Computed values

Task: estimate the LAK on r2SCAN geometries result for an O atom (bonded to 1 In, 1 Ga and 1 Zn at 1.82 to 2.10 Å) in a-In–Ga–Zn–O with cation ratio In:Ga:Zn = 2:3:1 (sample 5, generated by quenching, no defect introduced) (remark: such values missed their lab check; a learned potential made the glass).
Answer: ¹⁷O quadrupole coupling constant (C_Q) 3.93 MHz

Q: What does LAK on r2SCAN geometries give for an O atom (bonded to 1 Ga and 3 Zn; 3.96 Å from the defect) at an O vacancy (charge +2; the missing O was bonded to 1 In, 1 Ga and 2 Zn; nearest metals Ga at 2.2 Å, Zn at 2.2 Å, Zn at 2.3 Å, In at 2.5 Å and Zn at 2.9 Å) in a-In–Ga–Zn–O with cation ratio In:Ga:Zn = 1:3:6 (remark: such values missed their lab check; a learned potential made the glass)?
A: The ¹⁷O quadrupole coupling constant (C_Q) is 3.06 MHz.